Computed values

At the DLPNO-CCSD(T)/CBS//B3LYP-D4 plus ωB97M-V/SMD solvation level, the aqueous cleavage of the Si-C bond of Si(OH)3-C≡CH (a cluster model of a low-k film, as made or after a plasma) by F⁻ (3 further explicit waters, etchant at 1 mol/L, associative path) (remark: this method missed its lab check; B3LYP-D4 and ωB97M-V disagree, so the saddle may be misplaced) shows a Δ‡G at 25 °C (greatest increase from the reactants or any preceding local minimum) of 53.5 kJ mol⁻¹ and a per-bond log10 TST rate (rate in s⁻¹) for 1 M etchant at T = 25 °C of 3.4. At the LC-ωPBE-D3(BJ)/SMD//B3LYP-D4 level, the aqueous cleavage of the Ti-N bond of Ti(OH)3-NHTi(OH)3 (a cluster model of the oxidised surface of a nitride of Ti) by two HF (3 further explicit waters, etchant at 1 mol/L, its parts already together, a path on which the metal first binds the new group) (remark: this method missed its lab check; rough, as its top isn't a saddle; the metal has fewer neighbors than in many solids, so may react far more easily than its film; the metal may hold too few waters; ωB97M-V's barriers on metals are below measured ones; forms with a further bridge, which can be much lower, were left out) shows a Δ‡G at 25 °C (greatest increase from the reactants or any preceding local minimum) of 44.3 kJ mol⁻¹ and a per-bond log10 TST rate (rate in s⁻¹) for 1 M preassociated etchant at T = 25 °C of 5.0. According to ωB97M-V/C-PCM//B3LYP-D4, the cleavage of the Si–N bond of the silicon nitride cluster model Si(NH2)3-N(SiH3)2 by NH3 in aqueous solution (3 further explicit waters, etchant at 1 mol/L, associative path) (remark: this method missed its lab check; ωB97M-V's Si-N barriers are far below those from measured etch rates) has a Δ‡G at 25 °C (greatest increase from the reactants or any preceding local minimum) of 131.3 kJ mol⁻¹ and a per-bond log10 TST rate (rate in s⁻¹) for 1 M etchant at T = 25 °C of -10.2. At the ωB97M-V/C-PCM//B3LYP-D4 level, Si–Si bond rupture in aqueous medium with HF as the etching species (silicon represented by the cluster SiH2(OH)–SiH2SiH3) (3 further explicit waters, etchant at 1 mol/L, an alternative to the lowest path found, associative path) (remark: this method missed its lab check) shows a Δ‡G at 25 °C (greatest increase from the reactants or any preceding local minimum) of 88.4 kJ mol⁻¹. At the ωB97M-V/SMD//B3LYP-D4 level, HF2⁻-mediated Si–O bond scission in aqueous Si(OH)3-OSn(OH)3 (a molecular model of tin silicate) (3 further explicit waters, etchant at 1 mol/L, an alternative to the lowest path found, associative path) (remark: this method missed its lab check; the metal has fewer neighbors than in many solids, so may react far more easily than its film; the metal may hold too few waters; forms with a further bridge, which can be much lower, were left out) shows a Δ‡G at 25 °C (greatest increase from the reactants or any preceding local minimum) of 51.0 kJ mol⁻¹. According to PBE0-D3(BJ)/SMD//B3LYP-D4, the aqueous GeH3-SiH3 + F⁻ reaction (Ge–Si cleavage, SiGe cluster model) (3 further explicit waters, etchant at 1 mol/L, direct path with no adduct) (remark: this method missed its lab check; ωB97M-V's barriers for Ge and SiGe are far above those from measured etch rates) has a Δ‡G at 25 °C (greatest increase from the reactants or any preceding local minimum) of 163.5 kJ mol⁻¹ and a per-bond log10 TST rate (rate in s⁻¹) for 1 M etchant at T = 25 °C of -15.8. According to r²SCAN-D4/SMD//B3LYP-D4, the aqueous cleavage of the Si-O bond of Si(OH)3-OAs(OH)2 (a cluster model of arsenic-doped oxide) by HF with H3O⁺ (3 further explicit waters, etchant at 1 mol/L, its parts already together, associative path) (remark: this method missed its lab check) has a Δ‡G at 25 °C (greatest increase from the reactants or any preceding local minimum) of 47.1 kJ mol⁻¹ and a per-bond log10 TST rate (rate in s⁻¹) for 1 M preassociated etchant at T = 25 °C of 4.5. According to r²SCAN-D4/SMD//B3LYP-D4, the aqueous cleavage of the Si-O bond of SiF3-OH by OH⁻ (3 further explicit waters, etchant at 1 mol/L, an alternative to the lowest path found, associative path) (remark: this method missed its lab check) has a Δ‡G at 25 °C (greatest increase from the reactants or any preceding local minimum) of 55.1 kJ mol⁻¹. At the LC-ωPBE-D3(BJ)/SMD//B3LYP-D4 level, the aqueous oxidation of the Si-Si bond of SiH3-SiH3 (a cluster model of silicon) by H2O2 with H3O⁺ (3 further explicit waters, etchant at 1 mol/L, its parts already together, one-step oxidation) (remark: this method missed its lab check) shows a Δ‡G at 25 °C (greatest increase from the reactants or any preceding local minimum) of 154.4 kJ mol⁻¹ and a per-bond log10 TST rate (rate in s⁻¹) for 1 M preassociated etchant at T = 25 °C of -14.3. At the PBE0-D3(BJ)/SMD//B3LYP-D4 level, cleavage by F⁻ in water of the Si–N bond of a corner Si(OH)-NH unit in the silicon nitride cage cluster Si4(NH)6 with its remaining corners capped by H (3 further explicit waters, etchant at 1 mol/L, an alternative to the lowest path found, associative path) (remark: this method missed its lab check; ωB97M-V's Si-N barriers are far below those from measured etch rates) shows a Δ‡G at 25 °C (greatest increase from the reactants or any preceding local minimum) of 47.7 kJ mol⁻¹. According to ωB97M-V/SMD//B3LYP-D4, aqueous Si-N acid hydrolysis of Si(NH2)F2-NH2 (SiN cluster model) with H3O⁺ (3 further explicit waters, etchant at 1 mol/L, associative path) (remark: this method missed its lab check; another path, with a much lower barrier, may be taken instead; ωB97M-V's Si-N barriers are far below those from measured etch rates) has a Δ‡G at 25 °C (greatest increase from the reactants or any preceding local minimum) of 58.5 kJ mol⁻¹ and a per-bond log10 TST rate (rate in s⁻¹) for 1 M etchant at T = 25 °C of 2.5. At the r²SCAN-D4/SMD//B3LYP-D4 level, aqueous-phase HF2⁻ attack cleaving the B–O linkage of a B(OH)F-OSi(OH)3 cluster representing borosilicate glass (3 further explicit waters, etchant at 1 mol/L, associative path) (remark: this method missed its lab check) shows a Δ‡G at 25 °C (greatest increase from the reactants or any preceding local minimum) of 52.7 kJ mol⁻¹ and a per-bond log10 TST rate (rate in s⁻¹) for 1 M etchant at T = 25 °C of 3.6. According to LC-ωPBE-D3(BJ)/SMD//B3LYP-D4, the Si(GeH3)3-GeH3 + CH3C(O)OOH reaction in water (Si-Ge bond oxidation, cluster model of SiGe) (3 further explicit waters, etchant at 1 mol/L, one-step oxidation) (remark: this method missed its lab check; ωB97M-V's barriers for Ge and SiGe are far above those from measured etch rates) has a Δ‡G at 25 °C (greatest increase from the reactants or any preceding local minimum) of 152.2 kJ mol⁻¹ and a per-bond log10 TST rate (rate in s⁻¹) for 1 M etchant at T = 25 °C of -13.9. At the LC-ωPBE-D3(BJ)/SMD//B3LYP-D4 level, silicon oxidation by aqueous H2O2 in the cluster approximation (Si-Si bond of SiH(SiH3)(OH)-SiH3) (3 further explicit waters, etchant at 1 mol/L, an alternative to the lowest path found, multistep oxidation) (remark: this method missed its lab check) shows a Δ‡G at 25 °C (greatest increase from the reactants or any preceding local minimum) of 132.6 kJ mol⁻¹. According to ωB97M-V/SMD//B3LYP-D4, H3PO4-mediated aqueous Si–N bond hydrolysis in the Si(OSiH3)2(NH2)-NHSiH3 cluster model of SiO_xN_y (3 further explicit waters, etchant at 1 mol/L, associative path) (remark: this method missed its lab check; probably overstates the barrier, as another protonated group would leave first; ωB97M-V's Si-N barriers are far below those from measured etch rates) has a Δ‡G at 25 °C (greatest increase from the reactants or any preceding local minimum) of 43.9 kJ mol⁻¹, a per-bond log10 TST rate (rate in s⁻¹) for 1 M etchant at T = 25 °C of 5.1 and an Eyring log(k_2/M⁻¹ s⁻¹) per bond at 25 °C and infinite dilution of 9.2. According to PBE0-D3(BJ)/SMD//B3LYP-D4, the oxidation of the Ge–Ge bond in the germanium cluster model GeH2(OH)–GeH3 by peracetic acid in aqueous solution (3 further explicit waters, etchant at 1 mol/L, multistep oxidation) (remark: this method missed its lab check; B3LYP-D4 and ωB97M-V disagree, so the saddle may be misplaced; ωB97M-V's barriers for Ge and SiGe are far above those from measured etch rates) has a Δ‡G at 25 °C (greatest increase from the reactants or any preceding local minimum) of 91.4 kJ mol⁻¹ and a per-bond log10 TST rate (rate in s⁻¹) for 1 M etchant at T = 25 °C of -3.2. According to r²SCAN-D4/SMD//B3LYP-D4, the B-O bond-breaking step in the etching of borosilicate glass by aqueous HF + H3O⁺ (cluster model BF2-OSi(OH)3) (3 further explicit waters, etchant at 1 mol/L, its parts already together, associative path) (remark: this method missed its lab check; rough, as its top isn't a saddle) has a Δ‡G at 25 °C (greatest increase from the reactants or any preceding local minimum) of 65.4 kJ mol⁻¹ and a per-bond log10 TST rate (rate in s⁻¹) for 1 M preassociated etchant at T = 25 °C of 1.3. According to ωB97M-V/SMD//B3LYP-D4, the scission of the Si-N bond of Si(NH2)F2-N(SiH3)2 (a Si3N4 model cluster) by HF2⁻ in aqueous solution (3 further explicit waters, etchant at 1 mol/L, associative path) (remark: this method missed its lab check; probably overstates the barrier, as another protonated group would leave first; ωB97M-V's Si-N barriers are far below those from measured etch rates) has a Gibbs free energy of activation ΔG‡ at 25 °C for the greatest climb from the reactants or any previously reached minimum (whether or not on the path) of 71.8 kJ mol⁻¹ and a per-bond log10 TST rate (rate in s⁻¹) for 1 M etchant at T = 25 °C of 0.2. At the LC-ωPBE-D3(BJ)/SMD//B3LYP-D4 level, the reaction of H3PO4(aq) with the low-k SiOCH model cluster Si(CH3)2(OH)-OSiH3 that cleaves the Si–O bond (3 further explicit waters, etchant at 1 mol/L, direct path with no adduct) (remark: this method missed its lab check) shows a Δ‡G at 25 °C (greatest increase from the reactants or any preceding local minimum) of 95.4 kJ mol⁻¹ and a per-bond log10 TST rate (rate in s⁻¹) for 1 M etchant at T = 25 °C of -3.9. According to LC-ωPBE-D3(BJ)/SMD//B3LYP-D4, the aqueous-phase water attack that cleaves the Si-C bond of a low-k carbon-doped oxide model (the Si(OH)3-CH3 cluster) (3 further explicit waters, in pure water, associative path) (remark: this method missed its lab check) has a Δ‡G at 25 °C (greatest increase from the reactants or any preceding local minimum) of 207.9 kJ mol⁻¹ and a log10 of the per-bond transition state theory rate in s⁻¹ at 25 °C in pure H2O of -23.6. At the r²SCAN-D4/SMD//B3LYP-D4 level, the aqueous cleavage of the Si-Si bond of Si(SiH3)F2-SiH3 (a cluster model of silicon) by HF (2 further explicit waters, etchant at 1 mol/L, associative path) (remark: this method missed its lab check) shows a Δ‡G at 25 °C (greatest increase from the reactants or any preceding local minimum) of 79.6 kJ mol⁻¹ and a per-bond log10 TST rate (rate in s⁻¹) for 1 M etchant at T = 25 °C of -1.2. At the LC-ωPBE-D3(BJ)/SMD//B3LYP-D4 level, the aqueous cleavage of the Si-O bond of Si(OH)3-OGe(OH)3 (a cluster model of SiGe's oxide) by F⁻ (3 further explicit waters, etchant at 1 mol/L, associative path) (remark: this method missed its lab check) shows a Δ‡G at 25 °C (greatest increase from the reactants or any preceding local minimum) of 62.7 kJ mol⁻¹ and a per-bond log10 TST rate (rate in s⁻¹) for 1 M etchant at T = 25 °C of 1.8. According to PBE0-D3(BJ)/SMD//B3LYP-D4, the aqueous cleavage of the Hf-O bond of Hf(OH)3-OAl(OH)2(H2O) (a cluster model of doped or mixed HfO2) by H3PO4 (3 further explicit waters, etchant at 1 mol/L, a path on which the metal first binds the new group) (remark: this method missed its lab check; the metal has fewer neighbors than in many solids, so may react far more easily than its film; the metal may hold too few waters; ωB97M-V's barriers on metals are below measured ones; forms with a further bridge, which can be much lower, were left out) has a Δ‡G at 25 °C (greatest increase from the reactants or any preceding local minimum) of 52.1 kJ mol⁻¹ and a per-bond log10 TST rate (rate in s⁻¹) for 1 M etchant at T = 25 °C of 3.7. At the PBE0-D3(BJ)/SMD//B3LYP-D4 level, the aqueous etch step in which H2O, aided by ethylenediamine (en), breaks the Si-O bond of the SiO2 model cluster Si(OH)2F-OSiH3 (3 further explicit waters, etchant at 1 mol/L, an alternative to the lowest path found, associative path) (remark: this method missed its lab check) shows a Δ‡G at 25 °C (greatest increase from the reactants or any preceding local minimum) of 52.6 kJ mol⁻¹.